Simulation summary

Q: What does DFT-r2SCAN give for HfTi3Si2C6 in P3m1?
A: The lattice constant a is 3.287 Å and the lattice constant c is 16.18 Å.